Relaxed structures from a DFT study of these cases:
- Cu on Ga's site with added H near the interface of amorphous SiO2 on amorphous InGaZnO4
- Cu on Ga's site near the interface of amorphous SiO2 on amorphous InGaZnO4

They can include metastable forms and reference structures, such as a clean host or a free molecule. Learned potentials proposed many of the starting structures, and made any amorphous part.

A periodic cell (CuGa19HIn20O150Si35Zn20, charge +1), relaxed in r2SCAN:
246
Lattice="11 0 0 0 11 0 0 0 26.3236" pbc="T T T"
O 6.868 4.537 0.034
Si 9.311 10.077 0.112
O 4.715 10.28 0.127
O 7.616 9.959 0.177
O 6.703 1.888 0.406
O 9.747 0.547 0.474
O 1.545 7.458 0.527
Zn 8.832 2.153 0.61
O 4.619 3.75 0.58
Zn 0.438 5.774 0.598
Ga 6.277 0.15 0.73
O 2.13 2.492 0.732
O 2.054 10.397 0.818
In 5.399 5.8 0.937
O 9.534 6.019 1.01
O 6.628 7.481 1.179
O 10 9.03 1.177
In 8.627 7.576 1.909
Ga 0.933 8.728 1.888
Zn 3.017 3.866 1.963
In 1.887 0.992 2.198
O 9.09 3.213 2.204
O 1.087 4.729 2.212
O 6.084 10.8 2.504
O 4.337 5.404 2.706
Zn 4.633 9.385 2.656
O 2.729 8.451 2.832
Ga 10.726 3.604 2.893
O 0.001 7.468 3.092
O 6.058 2.855 3.191
O 0.743 10.244 3.155
O 3.519 10.935 3.306
O 0.507 2.027 3.403
O 3.187 2.547 3.442
Zn 7.904 2.462 3.486
Zn 3.705 7.003 3.742
O 8.208 8.555 3.702
Ga 5.602 4.521 3.799
O 7.064 5.641 3.939
Zn 0.854 5.906 3.908
Zn 7.427 10.294 3.872
In 5.046 1.218 3.986
Ga 2.272 9.832 4.146
O 5.174 8.241 4.22
O 8.595 0.817 4.264
O 10.404 4.523 4.534
In 10.671 0.587 4.695
In 10.024 8.168 4.795
Zn 6.877 7.425 4.851
O 2.472 6.135 4.968
Ga 2.571 2.205 5.152
O 6.183 10.923 5.282
O 1.79 0.553 5.408
In 8.448 4.946 5.389
O 4.833 4.589 5.476
O 7.332 3.161 5.634
O 2.732 9.01 5.7
O 10.713 9.796 5.788
O 4.275 1.887 5.918
O 8.673 6.964 5.89
Zn 5.062 9.35 5.92
O 0.287 6.993 6.128
O 1.887 3.548 6.285
Ga 3.203 4.943 6.281
In 7.931 1.217 6.384
O 10.116 1.829 6.357
Zn 10.878 3.62 6.356
Ga 2.005 7.512 6.51
Ga 5.702 3.498 6.75
O 6.246 7.948 6.855
In 2.036 10.463 7.242
O 9.466 4.761 7.317
O 8.248 10.396 7.344
O 3.265 6.421 7.426
Ga 10.086 6.582 7.497
Ga 4.538 0.952 7.636
Zn 10.087 9.772 7.631
O 4.303 10.125 7.583
O 6.156 1.822 7.65
O 6.555 4.92 7.752
O 3.996 3.882 7.89
Ga 7.563 8.757 7.859
Zn 5.37 6.585 7.993
O 2.789 1.225 8.238
O 1.7 8.567 8.188
Zn 10.354 1.614 8.37
Ga 2.389 2.997 8.418
O 9.268 8.046 8.35
O 8.48 2.201 8.535
O 0.361 10.949 8.454
O 0.568 3.194 8.748
Ga 7.995 4.085 8.697
O 0.484 6.089 8.769
In 2.393 6.934 9.422
Ga 6.833 1.472 9.477
O 4.529 7.552 9.529
O 6.9 9.212 9.529
O 5.076 0.698 9.731
Ga 10.812 4.628 9.675
In 4.807 9.583 9.722
Zn 4.821 4.065 9.787
O 6.607 3.327 9.965
O 9.028 4.853 10.017
Zn 0.974 9.642 9.97
O 3.12 3.039 10.229
H 9.371 7.3 10.179
O 3.622 5.535 10.622
O 2.876 10.102 10.71
O 10.337 10.359 10.8
In 3.164 1.114 10.912
O 6.576 6.433 10.861
In 8.389 9.647 10.877
O 7.683 0.731 10.998
O 9.23 7.433 11.141
O 1.462 7.998 11.082
O 0.621 4.988 11.338
O 9.787 2.565 11.403
Ga 4.869 6.716 11.451
Zn 2.447 4.263 11.554
Ga 10.582 0.936 11.748
Cu 8.086 6.001 11.688
In 7.753 2.811 11.775
O 1.288 1.605 11.935
O 4.736 8.508 12.087
O 5.717 2.523 12.402
In 0.248 6.903 12.358
Zn 10.663 3.843 12.588
O 7.441 4.706 12.666
In 2.713 8.993 12.729
O 7.579 9.352 12.789
O 3.603 1.051 13.005
O 4.529 5.745 13.174
O 9.898 0.096 13.318
Zn 7.877 0.283 13.357
Si 5.091 1.49 13.523
O 2.431 4.18 13.488
O 10.049 5.582 13.538
O 2.148 6.893 13.451
O 5.946 0.1 13.607
O 10.353 8.422 13.567
Ga 5.729 9.193 13.563
O 1.327 10.185 13.744
O 8.195 2.143 13.902
In 1.898 1.98 13.963
In 5.811 4.164 13.982
Si 3.065 5.64 13.957
Zn 8.507 8.138 13.98
O 10.853 2.724 14.13
Si 10.78 9.924 14.066
O 4.034 9.239 14.523
O 6.615 7.87 14.605
O 5.005 2.438 14.808
Si 9.427 2.547 14.903
Si 9.692 5.454 15.142
O 9.022 4.028 15.458
O 6.314 5.292 15.55
O 3.361 5.662 15.541
O 8.607 6.657 15.468
O 10.198 9.979 15.595
Si 6.939 6.717 15.726
O 2.089 1.986 15.932
O 9.648 1.52 16.122
O 0 5.648 16.056
Si 4.019 9.691 16.102
O 5.324 10.624 16.276
O 2.694 10.491 16.544
O 7.829 10.73 16.548
Si 9.424 10.994 16.608
Si 2.445 1.003 17.134
O 4.371 3.754 17.068
Si 3.519 5.105 17.063
O 4.231 8.439 17.086
O 6.62 7.288 17.192
Si 6.444 0.189 17.276
O 6.286 1.796 17.407
O 2.008 4.883 17.623
Si 0.505 5.478 17.591
Si 4.933 2.535 17.947
O 3.763 1.421 17.994
O 4.335 6.112 18.04
Si 5.193 7.473 17.951
O 9.956 10.749 18.1
O 1.242 1.002 18.208
O 0.515 6.97 18.231
O 10.495 4.532 18.44
O 6.343 10.543 18.758
Si 10.891 0.718 19.009
O 10.01 2.056 19.253
O 5.314 3.096 19.423
O 5.642 8.082 19.388
O 2.529 8.092 19.59
Si 10.282 3.568 19.731
Si 1.078 7.368 19.686
Si 5.766 9.618 19.944
O 0.241 0.022 20.413
O 3.085 4.038 20.427
O 0.075 8.39 20.439
O 4.237 9.964 20.369
O 0.615 3.508 20.635
O 1.256 6.022 20.553
Si 4.664 3.858 20.674
O 9.072 4.104 20.689
O 5.247 5.362 20.871
Si 3.242 8.798 20.875
Si 1.72 4.574 21.077
Si 0.52 9.707 21.292
O 6.635 9.787 21.287
O 2.074 9.526 21.719
O 3.973 7.632 21.751
O 4.915 3.013 22.029
Si 4.964 6.398 22.081
Si 8.782 3.953 22.275
O 7.501 3.012 22.527
O 6.415 6.97 22.462
O 1.868 4.701 22.678
O 10.719 9.835 22.664
Si 6.664 10.365 22.819
O 5.997 0.836 22.909
O 8.838 8.033 22.872
Si 6.061 2.435 23.004
O 10.122 3.417 23.005
O 8.487 5.396 23.02
Si 7.801 6.865 23.241
O 8.241 10.594 23.155
O 4.327 5.534 23.326
Si 9.367 9.476 23.421
Si 2.877 5.03 23.886
O 5.985 9.371 23.877
O 5.749 2.915 24.526
Si 10.536 3.417 24.577
O 2.332 6.316 24.729
O 0.7 2.322 24.826
O 2.929 3.666 24.78
O 7.541 6.899 24.855
O 9.696 9.436 24.997
O 2.962 0.893 25.149
O 2.823 9.058 25.088
O 10.879 4.903 25.188
O 9.099 3.151 25.327
Si 2.211 2.342 25.433
In 8.689 5.253 25.648
Si 2.737 7.543 25.708
In 6.163 8.438 25.654
Si 3.124 10.445 25.915
Si 5.927 3.21 26.103
O 4.293 7.252 26.188

A periodic cell (CuGa19HIn20O150Si35Zn20, charge +2, net moment 1 μB), relaxed in r2SCAN:
246
Lattice="11 0 0 0 11 0 0 0 26.3236" pbc="T T T"
O 6.894 4.556 0.015
Si 9.351 10.108 0.111
O 4.732 10.286 0.147
O 7.655 9.987 0.188
O 6.739 1.908 0.43
O 9.798 0.561 0.534
O 1.572 7.469 0.531
Zn 8.87 2.162 0.576
O 4.657 3.761 0.594
Zn 0.466 5.789 0.585
Ga 6.297 0.166 0.73
O 2.139 2.514 0.735
O 2.065 10.407 0.824
In 5.426 5.813 0.941
O 9.563 6.023 1.016
O 6.654 7.495 1.176
O 10.034 9.031 1.151
In 8.653 7.592 1.889
Ga 0.929 8.752 1.872
Zn 3.029 3.887 1.953
In 1.863 1.011 2.183
O 9.121 3.24 2.17
O 1.095 4.757 2.223
O 6.059 10.836 2.507
Zn 4.598 9.423 2.636
O 4.325 5.435 2.704
O 2.711 8.48 2.837
Ga 10.733 3.639 2.897
O 10.983 7.506 3.1
O 6.048 2.887 3.222
O 0.713 10.274 3.156
O 3.49 10.962 3.325
O 0.531 2.075 3.441
Zn 7.888 2.483 3.377
O 3.186 2.574 3.433
Zn 3.681 7.027 3.737
O 8.187 8.589 3.669
Ga 5.576 4.554 3.81
Zn 7.417 10.328 3.843
O 7.041 5.667 3.919
Zn 0.834 5.943 3.888
In 5.018 1.25 3.986
Ga 2.24 9.858 4.143
O 8.552 0.881 4.239
O 5.144 8.284 4.231
O 10.386 4.55 4.548
In 10.623 0.634 4.679
Zn 6.857 7.461 4.809
In 9.984 8.2 4.792
O 2.433 6.174 4.973
Ga 2.494 2.218 5.11
O 6.196 10.969 5.292
O 1.714 0.568 5.423
In 8.437 4.977 5.363
O 4.803 4.642 5.49
O 7.285 3.245 5.708
O 2.641 9.044 5.713
O 10.473 9.883 5.8
O 4.194 1.883 5.894
O 8.612 6.99 5.864
Zn 5.056 9.393 5.911
O 0.226 7.046 6.145
O 1.831 3.561 6.268
Ga 3.146 4.956 6.264
In 7.865 1.254 6.352
O 10.039 1.867 6.361
Zn 10.818 3.659 6.39
Ga 1.951 7.534 6.511
Ga 5.673 3.572 6.773
O 6.205 8.002 6.883
In 1.967 10.492 7.254
O 9.387 4.837 7.374
O 3.208 6.437 7.426
Ga 10.02 6.663 7.522
Ga 4.482 0.982 7.581
O 6.084 1.88 7.641
O 4.273 10.153 7.563
O 8.056 10.564 7.629
Zn 9.954 9.897 7.66
O 3.926 3.894 7.861
O 6.426 4.963 7.896
Zn 5.247 6.651 7.947
Ga 7.497 8.804 7.915
O 1.654 8.605 8.205
O 2.749 1.233 8.262
O 9.216 8.152 8.303
Zn 10.287 1.664 8.378
Ga 2.333 3.012 8.392
O 0.295 0.001 8.473
O 8.437 2.305 8.543
O 0.512 3.248 8.716
Ga 7.934 4.137 8.723
O 0.435 6.141 8.765
Ga 6.814 1.484 9.402
In 2.332 6.951 9.422
O 4.433 7.596 9.532
O 5.058 0.693 9.73
Zn 4.793 4.068 9.716
Ga 10.794 4.684 9.671
O 6.854 8.949 9.682
In 4.753 9.614 9.7
O 6.558 3.305 10.042
Zn 0.935 9.611 9.955
O 8.994 4.89 10.069
O 3.087 3.045 10.205
H 6.729 7.457 10.414
O 3.61 5.529 10.588
O 2.837 10.098 10.704
In 3.111 1.108 10.836
O 10.336 10.31 10.843
O 7.649 0.699 10.88
O 6.555 6.601 10.907
In 8.386 9.65 10.916
O 1.46 7.994 11.11
O 0.617 4.973 11.32
O 9.821 2.506 11.422
Ga 4.76 6.758 11.424
Zn 2.442 4.254 11.548
Cu 8.209 5.921 11.576
O 9.141 7.459 11.597
Ga 10.587 0.871 11.794
In 7.8 2.636 11.795
O 1.286 1.562 11.925
O 4.72 8.532 12.091
In 0.251 6.891 12.38
O 5.731 2.531 12.528
Zn 10.697 3.805 12.602
O 7.569 4.567 12.563
In 2.705 9 12.748
O 7.582 9.454 12.852
O 3.613 0.998 12.964
O 4.566 5.725 13.113
O 9.926 0.042 13.388
O 2.208 6.869 13.435
Si 5.061 1.399 13.527
O 2.462 4.148 13.469
O 10.198 5.499 13.589
Zn 8.571 7.938 13.592
Ga 5.753 9.138 13.576
O 5.945 0.081 13.727
O 10.477 8.394 13.707
Zn 7.931 0.179 13.768
O 1.38 10.255 13.798
In 1.852 1.835 13.947
In 5.961 4.289 13.889
Si 3.101 5.598 13.935
O 8.218 2.088 13.986
O 10.879 2.658 14.149
Si 10.843 9.908 14.161
O 6.671 7.711 14.415
O 4.069 9.197 14.552
O 5.033 2.533 14.707
Si 9.465 2.537 14.958
Si 9.789 5.441 15.168
O 8.695 6.648 15.399
O 9.088 4.025 15.486
O 3.466 5.607 15.506
O 6.42 5.252 15.557
Si 7.044 6.703 15.652
O 10.343 10.031 15.704
O 2.365 1.922 15.862
O 0.084 5.636 16.092
Si 4.049 9.628 16.139
O 9.697 1.542 16.201
O 5.354 10.567 16.313
O 7.878 10.749 16.462
O 2.732 10.429 16.602
Si 9.481 0.007 16.667
O 4.423 3.673 17.03
Si 3.617 5.063 17.035
Si 2.505 0.961 17.139
O 6.689 7.349 17.077
O 4.255 8.372 17.11
Si 6.501 0.147 17.275
O 6.293 1.749 17.399
O 2.111 4.894 17.622
Si 0.599 5.477 17.618
Si 5.294 7.434 17.918
Si 4.961 2.494 17.985
O 4.501 6.032 17.992
O 1.195 1.037 18.07
O 3.776 1.389 18.064
O 0.592 6.97 18.247
O 9.914 10.769 18.188
O 10.597 4.524 18.462
O 6.475 10.493 18.749
Si 10.928 0.741 19.016
O 10.058 2.072 19.301
O 5.353 3.098 19.431
O 5.764 8.035 19.351
O 2.607 8.055 19.605
Si 1.139 7.372 19.706
Si 10.351 3.584 19.764
Si 5.867 9.568 19.928
O 4.33 9.921 20.314
O 0.404 0.052 20.381
O 3.144 4.09 20.424
O 0.153 8.427 20.434
O 1.273 6.031 20.588
O 0.683 3.505 20.665
Si 4.715 3.874 20.688
O 9.133 4.144 20.698
O 5.333 5.361 20.895
Si 3.326 8.784 20.87
Si 1.775 4.59 21.097
Si 0.619 9.737 21.285
O 6.704 9.755 21.286
O 2.171 9.533 21.715
O 4.059 7.634 21.759
O 4.942 3.018 22.038
Si 5.044 6.399 22.103
Si 8.827 3.984 22.28
O 7.531 3.061 22.528
O 6.489 6.988 22.483
O 10.792 9.887 22.64
O 1.937 4.707 22.695
Si 6.729 10.377 22.803
O 6.059 0.848 22.864
O 8.919 8.066 22.88
Si 6.104 2.445 23
O 10.165 3.429 22.999
O 8.557 5.425 23.043
O 8.306 10.626 23.12
O 4.395 5.545 23.35
Si 7.881 6.901 23.253
Si 9.441 9.523 23.403
Si 2.939 5.041 23.902
O 6.052 9.408 23.886
O 5.786 2.891 24.533
Si 10.578 3.43 24.569
O 2.38 6.324 24.739
O 0.739 2.334 24.818
O 2.979 3.677 24.798
O 7.617 6.942 24.868
O 9.755 9.517 24.983
O 2.846 9.072 25.094
O 2.994 0.907 25.166
O 10.916 4.912 25.189
O 9.133 3.162 25.309
Si 2.244 2.358 25.435
In 8.725 5.263 25.643
Si 2.769 7.556 25.716
In 6.203 8.45 25.65
Si 3.145 10.455 25.923
Si 5.959 3.221 26.103
O 4.325 7.275 26.201

A periodic cell (CuGa19HIn20O150Si35Zn20, charge +2, net moment 1 μB), relaxed in r2SCAN:
246
Lattice="11 0 0 0 11 0 0 0 26.3236" pbc="T T T"
O 6.874 4.535 0.017
Si 9.337 10.09 0.096
O 7.639 9.958 0.163
O 4.706 10.264 0.194
O 6.716 1.883 0.413
O 9.765 0.547 0.521
O 1.565 7.448 0.534
Zn 8.837 2.147 0.603
O 4.64 3.741 0.607
Zn 0.455 5.774 0.586
Ga 6.294 0.142 0.731
O 2.135 2.482 0.756
O 2.035 10.378 0.834
In 5.417 5.795 0.939
O 9.551 6.004 1.027
O 10.024 9.02 1.143
O 6.644 7.481 1.18
In 8.647 7.583 1.892
Ga 0.942 8.746 1.863
Zn 3.03 3.863 1.964
In 1.88 0.99 2.208
O 9.101 3.209 2.201
O 1.099 4.729 2.21
O 6.097 10.813 2.514
Zn 4.631 9.401 2.618
O 4.336 5.413 2.703
O 2.74 8.462 2.824
Ga 10.735 3.608 2.882
O 0.006 7.493 3.086
O 6.068 2.856 3.212
O 0.744 10.252 3.176
O 3.52 10.946 3.315
O 0.527 2.046 3.431
Zn 7.908 2.436 3.451
O 3.211 2.561 3.464
Zn 3.716 7.014 3.729
O 8.204 8.546 3.697
Ga 5.584 4.521 3.798
O 7.046 5.642 3.933
Zn 0.863 5.925 3.867
Zn 7.428 10.287 3.868
In 5.047 1.223 3.994
Ga 2.284 9.823 4.134
O 5.174 8.266 4.222
O 8.591 0.815 4.27
O 10.401 4.538 4.52
In 10.674 0.596 4.697
Zn 6.866 7.425 4.839
In 10.015 8.17 4.788
O 2.461 6.166 4.953
Ga 2.568 2.227 5.16
In 8.439 4.926 5.347
O 6.194 10.934 5.303
O 1.787 0.58 5.441
O 4.812 4.607 5.474
O 7.312 3.161 5.674
O 2.722 9.034 5.708
O 10.616 9.82 5.801
O 8.661 6.941 5.888
Zn 5.058 9.357 5.924
O 4.282 1.912 5.95
O 0.264 6.997 6.124
O 10.098 1.854 6.348
O 1.883 3.568 6.293
Zn 10.883 3.638 6.309
Ga 3.182 4.973 6.271
In 7.908 1.201 6.375
Ga 1.978 7.53 6.483
Ga 5.66 3.492 6.742
O 6.232 7.957 6.88
O 9.436 4.736 7.309
In 2.055 10.493 7.254
O 3.211 6.443 7.422
Ga 10.026 6.588 7.464
O 8.194 10.463 7.509
Ga 4.555 0.971 7.647
O 4.297 10.152 7.593
O 6.164 1.837 7.696
Zn 10.067 9.809 7.658
O 6.507 4.896 7.778
O 3.998 3.937 7.909
Ga 7.538 8.771 7.892
Zn 5.316 6.611 8.017
O 1.633 8.602 8.168
O 2.827 1.258 8.332
Zn 10.393 1.654 8.329
O 9.249 8.069 8.334
O 0.379 10.991 8.442
Ga 2.431 3.054 8.476
O 8.511 2.198 8.569
Ga 7.971 4.032 8.594
O 0.597 3.222 8.794
O 0.365 6.121 8.788
In 2.265 6.971 9.395
Ga 6.873 1.456 9.515
O 4.409 7.607 9.504
O 6.878 9.07 9.609
Ga 10.786 4.632 9.706
In 4.802 9.591 9.738
O 5.14 0.664 9.798
Zn 4.918 4.235 9.787
O 8.938 4.898 9.942
O 6.646 3.268 10.029
Zn 0.968 9.676 9.958
H 9.525 7.394 10.139
O 3.224 3.092 10.273
O 3.387 5.63 10.599
O 6.151 5.917 10.574
O 2.872 10.109 10.731
O 10.292 10.376 10.72
In 3.156 1.13 10.821
In 8.388 9.621 10.881
O 7.747 0.765 11.079
Cu 7.897 5.982 11.129
O 9.242 7.401 11.082
O 1.396 8.058 11.102
O 0.58 5.008 11.333
Ga 4.697 6.753 11.347
O 9.884 2.678 11.389
Ga 10.528 0.967 11.634
Zn 2.429 4.259 11.573
In 7.872 2.915 11.782
O 1.275 1.514 11.862
O 4.755 8.502 12.076
In 0.218 6.898 12.359
O 5.752 2.615 12.5
O 7.578 4.858 12.595
Zn 10.838 3.858 12.72
In 2.692 9.001 12.719
O 7.566 9.325 12.791
O 3.62 1.068 12.951
O 4.467 5.792 13.116
O 9.89 0.121 13.238
Zn 7.873 0.314 13.247
Si 5.081 1.46 13.487
O 2.319 4.267 13.477
O 2.133 6.981 13.476
O 10.358 8.466 13.524
O 5.95 0.11 13.609
O 10.198 5.56 13.627
Ga 5.733 9.168 13.572
In 5.907 4.403 13.82
O 1.306 10.285 13.797
In 1.75 1.577 13.926
O 8.207 2.166 13.857
Si 3.009 5.676 13.948
Zn 8.527 8.158 14.024
Si 10.733 9.964 14.035
O 10.873 2.62 14.178
O 4.021 9.268 14.508
O 5.122 2.579 14.68
O 6.628 7.903 14.67
Si 9.41 2.534 14.905
Si 9.744 5.449 15.18
O 9.046 4.024 15.45
O 6.332 5.309 15.53
O 3.379 5.671 15.522
O 8.638 6.657 15.46
O 10.112 9.995 15.544
O 2.41 1.863 15.777
Si 6.979 6.725 15.761
O 9.555 1.508 16.133
O 0.013 5.636 16.133
Si 4.022 9.654 16.113
O 5.282 10.653 16.27
O 2.692 10.403 16.635
O 7.786 10.679 16.605
Si 9.371 10.978 16.619
O 4.388 3.713 17.003
Si 3.541 5.08 17.031
O 4.307 8.382 17.041
Si 2.498 0.969 17.104
O 6.678 7.231 17.249
Si 6.404 0.173 17.305
O 6.262 1.785 17.402
O 2.046 4.841 17.619
Si 0.541 5.439 17.647
O 1.175 1.116 18.008
O 3.75 1.421 18.041
Si 4.925 2.537 17.966
O 4.371 6.063 18.024
Si 5.227 7.428 17.969
O 9.978 10.725 18.077
O 0.549 6.927 18.285
O 10.544 4.474 18.482
O 6.268 10.538 18.782
Si 10.935 0.713 18.946
O 10.026 2.007 19.294
O 5.31 3.14 19.414
O 5.625 8.065 19.404
Si 1.071 7.332 19.75
O 2.537 8.027 19.668
Si 10.31 3.518 19.774
Si 5.729 9.598 19.977
O 0.446 10.985 20.279
O 3.093 4.076 20.428
O 4.205 9.931 20.418
O 0.065 8.38 20.459
O 1.197 5.989 20.631
O 0.642 3.452 20.678
Si 4.668 3.886 20.684
O 9.09 4.069 20.706
O 5.269 5.378 20.899
Si 3.233 8.756 20.949
Si 1.722 4.548 21.117
Si 0.538 9.715 21.265
O 6.615 9.771 21.307
O 3.992 7.618 21.828
O 2.054 9.465 21.793
O 4.915 3.022 22.025
Si 4.996 6.389 22.132
Si 8.793 3.946 22.293
O 6.446 6.974 22.502
O 7.498 3.026 22.556
O 10.646 9.972 22.561
O 1.906 4.655 22.714
Si 6.623 10.366 22.835
O 5.966 0.842 22.892
O 8.872 8.059 22.876
Si 6.053 2.438 23.008
O 10.133 3.402 23.018
O 8.527 5.405 23.022
Si 7.851 6.877 23.25
O 8.19 10.601 23.194
O 4.367 5.508 23.369
Si 9.367 9.527 23.398
Si 2.909 5.008 23.916
O 5.928 9.39 23.902
O 5.735 2.895 24.536
Si 10.554 3.408 24.586
O 2.352 6.302 24.74
O 0.716 2.313 24.842
O 2.953 3.653 24.823
O 7.601 6.918 24.868
O 9.755 9.507 24.964
O 2.835 9.05 25.105
O 2.973 0.879 25.183
O 10.895 4.896 25.193
O 9.114 3.148 25.334
Si 2.223 2.329 25.455
In 6.183 8.424 25.649
In 8.709 5.246 25.657
Si 2.756 7.53 25.715
Si 3.126 10.428 25.942
Si 5.934 3.202 26.106
O 4.313 7.244 26.193

A periodic cell (CuGa19HIn20O150Si35Zn20, charge +2, net moment 1 μB), relaxed in r2SCAN:
246
Lattice="11 0 0 0 11 0 0 0 26.3236" pbc="T T T"
O 6.889 4.551 0.003
Si 9.346 10.105 0.107
O 4.723 10.278 0.147
O 7.649 9.982 0.182
O 6.731 1.901 0.413
O 9.792 0.557 0.533
O 1.567 7.462 0.525
Zn 8.859 2.156 0.568
O 4.652 3.756 0.583
Zn 0.462 5.782 0.575
Ga 6.29 0.16 0.722
O 2.135 2.505 0.728
O 2.056 10.399 0.816
In 5.422 5.807 0.931
O 9.559 6.013 1.009
O 10.029 9.027 1.145
O 6.652 7.488 1.167
Zn 3.022 3.88 1.941
In 8.65 7.585 1.88
Ga 0.923 8.746 1.864
In 1.855 1.003 2.176
O 9.109 3.226 2.167
O 1.087 4.746 2.213
O 6.055 10.83 2.499
Zn 4.592 9.416 2.621
O 4.312 5.429 2.689
O 2.703 8.474 2.829
Ga 10.724 3.628 2.885
O 10.974 7.499 3.09
O 0.709 10.269 3.15
O 6.041 2.876 3.207
O 3.485 10.954 3.315
O 0.526 2.067 3.436
Zn 7.88 2.467 3.379
O 3.183 2.567 3.426
Zn 3.672 7.019 3.726
O 8.179 8.579 3.662
Ga 5.559 4.541 3.793
Zn 7.407 10.316 3.838
O 7.024 5.655 3.906
Zn 0.824 5.933 3.874
In 5.012 1.241 3.975
Ga 2.236 9.85 4.136
O 8.546 0.863 4.236
O 5.136 8.275 4.216
O 10.372 4.543 4.531
In 10.62 0.621 4.672
Zn 6.846 7.45 4.796
In 9.975 8.187 4.785
O 2.421 6.168 4.961
Ga 2.492 2.214 5.103
In 8.418 4.962 5.344
O 6.181 10.959 5.285
O 1.721 0.561 5.416
O 4.781 4.631 5.47
O 7.27 3.221 5.692
O 2.645 9.033 5.705
O 10.493 9.865 5.79
O 4.202 1.893 5.893
O 8.598 6.976 5.851
Zn 5.043 9.381 5.903
O 0.215 7.03 6.136
O 10.034 1.857 6.346
O 1.817 3.552 6.256
Ga 3.129 4.947 6.253
In 7.857 1.239 6.351
Zn 10.808 3.648 6.365
Ga 1.94 7.526 6.499
Ga 5.641 3.538 6.742
O 6.194 7.989 6.87
In 1.971 10.482 7.245
O 9.372 4.814 7.343
O 3.192 6.426 7.416
Ga 10.009 6.639 7.511
Ga 4.481 0.974 7.578
Zn 9.962 9.871 7.65
O 4.269 10.147 7.562
O 8.068 10.537 7.598
O 6.08 1.867 7.653
O 3.907 3.884 7.851
O 6.404 4.937 7.855
Zn 5.232 6.634 7.93
Ga 7.495 8.789 7.892
O 1.643 8.592 8.194
O 2.751 1.225 8.265
O 9.208 8.128 8.292
Zn 10.285 1.648 8.355
Ga 2.32 3.003 8.395
O 8.431 2.282 8.533
O 0.299 10.991 8.451
O 0.498 3.232 8.716
Ga 7.909 4.112 8.669
O 0.414 6.117 8.757
Ga 6.812 1.484 9.43
In 2.313 6.936 9.414
O 4.417 7.598 9.509
O 5.063 0.682 9.75
Zn 4.789 4.064 9.696
Ga 10.778 4.662 9.679
O 6.855 8.947 9.662
In 4.755 9.608 9.704
Zn 0.929 9.609 9.943
O 6.556 3.309 10.034
O 8.948 4.894 10.009
O 3.078 3.043 10.203
H 6.722 7.43 10.289
O 3.615 5.527 10.565
O 6.549 6.545 10.733
O 2.835 10.089 10.712
In 3.111 1.106 10.829
O 10.318 10.318 10.799
O 7.675 0.719 10.91
In 8.386 9.63 10.908
O 1.44 7.995 11.093
O 0.617 4.979 11.304
O 9.844 2.552 11.419
Ga 4.781 6.756 11.383
Cu 8.195 5.928 11.456
Zn 2.463 4.259 11.555
O 9.129 7.485 11.632
Ga 10.552 0.883 11.739
In 7.819 2.696 11.801
O 1.274 1.51 11.911
O 4.755 8.531 12.064
In 0.257 6.894 12.389
O 5.729 2.545 12.512
Zn 10.807 3.788 12.643
O 7.593 4.613 12.595
In 2.722 9.002 12.728
O 7.59 9.443 12.847
O 3.62 0.986 12.953
O 4.59 5.77 13.092
O 9.933 0.034 13.351
O 2.233 6.942 13.43
Si 5.066 1.408 13.509
O 2.446 4.238 13.452
O 10.255 5.486 13.594
Zn 8.584 7.935 13.607
Ga 5.76 9.142 13.57
O 5.952 0.087 13.701
Zn 7.932 0.197 13.693
O 10.503 8.393 13.726
O 1.38 10.277 13.822
In 5.972 4.317 13.879
Si 3.118 5.653 13.917
In 1.781 1.569 13.963
O 8.232 2.085 13.972
O 10.9 2.607 14.163
Si 10.828 9.911 14.159
O 6.665 7.731 14.435
O 4.067 9.217 14.532
O 5.066 2.543 14.688
Si 9.472 2.529 14.954
Si 9.805 5.439 15.157
O 8.698 6.644 15.361
O 9.108 4.022 15.47
O 3.488 5.655 15.491
O 6.417 5.261 15.564
Si 7.05 6.708 15.653
O 10.327 10.052 15.696
O 2.376 1.876 15.832
O 0.079 5.656 16.101
Si 4.057 9.627 16.128
O 9.674 1.548 16.213
O 5.347 10.586 16.297
O 7.868 10.741 16.486
O 2.734 10.406 16.617
Si 9.465 0.012 16.675
O 4.412 3.68 17
Si 3.627 5.084 17.011
Si 2.51 0.949 17.134
O 6.724 7.342 17.092
O 4.29 8.364 17.081
Si 6.488 0.158 17.273
O 6.289 1.763 17.385
O 2.122 4.917 17.602
Si 0.606 5.487 17.618
Si 5.317 7.432 17.913
Si 4.955 2.509 17.964
O 4.519 6.033 17.984
O 1.199 1.036 18.064
O 3.777 1.398 18.054
O 9.921 10.765 18.188
O 0.588 6.975 18.255
O 10.613 4.521 18.46
O 6.444 10.512 18.75
Si 10.935 0.739 19.012
O 10.064 2.07 19.296
O 5.762 8.043 19.349
O 5.348 3.12 19.408
O 2.604 8.054 19.613
Si 1.133 7.374 19.714
Si 10.357 3.582 19.759
Si 5.856 9.575 19.928
O 4.322 9.921 20.325
O 0.415 0.053 20.378
O 3.141 4.102 20.413
O 0.148 8.43 20.441
O 1.262 6.032 20.595
O 0.686 3.501 20.666
Si 4.713 3.883 20.672
O 9.136 4.143 20.688
O 5.332 5.367 20.892
Si 3.321 8.782 20.88
Si 1.773 4.591 21.095
Si 0.618 9.741 21.287
O 6.702 9.758 21.282
O 2.166 9.529 21.726
O 4.055 7.632 21.767
O 4.941 3.018 22.017
Si 5.043 6.399 22.104
Si 8.826 3.984 22.27
O 7.527 3.065 22.516
O 6.488 6.989 22.482
O 10.784 9.9 22.639
O 1.939 4.7 22.692
Si 6.722 10.379 22.8
O 6.053 0.851 22.854
O 8.917 8.069 22.873
Si 6.099 2.448 22.985
O 10.161 3.424 22.992
O 8.559 5.425 23.032
O 8.298 10.627 23.123
Si 7.883 6.9 23.247
O 4.397 5.539 23.35
Si 9.436 9.527 23.399
Si 2.941 5.034 23.899
O 6.042 9.412 23.883
O 5.779 2.893 24.518
Si 10.573 3.423 24.561
O 2.378 6.315 24.736
O 0.735 2.327 24.811
O 2.977 3.668 24.794
O 7.62 6.94 24.862
O 9.752 9.515 24.979
O 2.841 9.064 25.087
O 2.989 0.898 25.159
O 10.912 4.906 25.181
O 9.13 3.156 25.302
Si 2.239 2.349 25.427
In 8.722 5.257 25.635
In 6.201 8.445 25.642
Si 2.765 7.549 25.71
Si 3.138 10.447 25.917
Si 5.953 3.217 26.089
O 4.322 7.272 26.195
